First-principles data

reaction of AlH(CH₃)₂ with CH₃OH to form AlH(CH₃O)(CH₃) and CH₄ in the gas phase
functional: PBE0-D3(BJ)//ωB97X-D3(BJ)
enthalpy of reaction at 298 K: -139.2 kJ mol⁻¹

first intermediate in the aqueous cleavage of the Si-O bond of Si(OH)3-OSi(OH)3 (a cluster model of SiO2) by water, 2 further explicit waters, in pure water, associative path; at this point: adduct
functional: B3LYP-D4/C-PCM
Si-O bond distance (bond to the leaving group): 1.654 Å

amorphous phase of In-Ga-Zn-O with 3:1:2 cation stoichiometry, O atom (neighbours Zn at 1.95 Å (which has 4 O), In at 2.04 Å (5 O), In at 2.08 Å (5 O); 3.53 Å from the defect) at an O vacancy holding one H (charge -1; as H on metal; the missing O was bonded to 1 In, 1 Ga and 2 Zn; nearest metals Zn at 1.9 Å, Ga at 1.9 Å, Zn at 2.4 Å, In at 3.2 Å and Ga at 3.4 Å)
functional: DFT-r2SCAN
remark: not checked against measurements; a learned potential made the glass; it may ionize in a larger cell; metals trap two of the electrons, and in HSE06 such forms are almost never as stable as charge +1; without the cell's charged background, about 0.2 eV higher per unit of positive charge; with the core hole its sign may differ
ΔE_B(O 1s, initial state) with respect to the pristine-film O average: -0.54 eV
defect-induced initial-state shift in the O 1s binding energy of the same atom: -0.75 eV

dissociation step *CH₂CN → *CH₂ + *CN on the (110) facet of CoAl terminated by both Al and Co
functional: r2SCAN+rVV10//rev-vdW-DF2
remark: the same calculation in rev-vdW-DF2 missed its lab check; the energy of spin polarization is rev-vdW-DF2's; the slab's lower magnetic state isn't used
activation energy from the adsorbed reactant: 1.01 eV

step HI* + Cl* → HCl* + I* on the (0001) facet of Co
functional: harmonic transition-state theory on rev-vdW-DF2
remark: this method missed its lab check on barriers
log10 k_fwd (s⁻¹ per site, unit coverages) at 200 °C: 12.2
log10 k_fwd (s⁻¹ per site, unit coverages) at 300 °C: 12.2
log10 k_fwd (s⁻¹ per site, unit coverages) at 400 °C: 12.2
log10 of the reverse rate coefficient in s⁻¹ per surface site at 300 °C, for unit coverages of the reacting species: 8.9

c-Si, Ag(Si)-Hᵢ pair, charge -1, Cs symmetry, local vibrational mode: the 2nd highest of 2
functional: DFT-r2SCAN
harm. freq.: 1209 cm-1
harmonic wavenumber for a supercell of 64 lattice sites with single-k-point sampling: 1173 cm-1
harmonic vibrational frequency of the deuterated defect (H → D): 868 cm-1
harmonic wavenumber for ²⁸Si → ³⁰Si substitution at a site 1.55 Å from the H atom of the defect: 1208 cm-1

interstitial O₂ molecule in amorphous In-Ga-Zn oxide (In:Ga:Zn = 1:4:1), at a site beside a void where it rests at charge 0 as a triplet O2 molecule, with O bonded to Zn at 2.44 Å, and O bonded to no metal, Fermi level at the conduction band minimum, against O2 gas
functional: DFT-r2SCAN
remark: a learned potential made the glass; not checked against measurements, and a related check on crystals missed; without dispersion; one site in one model
E^f (q = 0): 1.08 eV
E^f (q = -1): 0.59 eV
E^f (q = -2): -0.34 eV

gaseous CoOBr, name: bromooxocobalt
functional: binary-encounter-Bethe (BEB) theory on Hartree-Fock orbitals with an ωB97M-V threshold
remark: not checked against measurements; its ionization threshold is unsure; Hartree-Fock's electronic state may differ from DFT's
total electron ionization (EI) cross-section maximum: 7.91 Å²
position of the maximum in the electron ionisation cross-section: 76 eV

V_O near the a-Al₂O₃/bixbyite-In₂O₃(001) interface, 5.2 Å into the amorphous Al2O3 from interface 1, total charge +1, reaction: H in the O vacancy → the vacancy + H on a nearby anion
functional: HISS
remark: one path at one site in one model; may include a change elsewhere in the stack; not checked against measurements
activation energy of the forward reaction: 2.60 eV

gas-phase dissociative ionization e⁻ + Cu(acac) → Cu + acac⁺ (rearranged) + 2 e⁻, acac: acetylacetonato
functional: PBE0-D3(BJ)//ωB97X-D3(BJ)
remark: not checked against measurements
thermochemical onset at 0 K: 11.60 eV

gaseous CdMe2, name: dimethylcadmium
functional: B2GP-PLYP-D3(BJ)//ωB97X-D3(BJ)
vertical ionisation energy (VIE): 8.95 eV

reaction of adsorbed Al(C₂H₅) with adsorbed H to form adsorbed Al and adsorbed C₂H₆ on Al-terminated RuAl(100)
functional: r2SCAN+rVV10//rev-vdW-DF2
remark: the same calculation in rev-vdW-DF2 missed its lab check; a lower minimum lies just before the saddle
activation energy relative to the separately adsorbed reactants: 1.32 eV